Calculated properties

Q: What does HSEsol give for orthorhombic TiGeO4(010) (Cmmm) (13.0 Å film)?
A: The theoretical band-gap energy is 2.83 eV.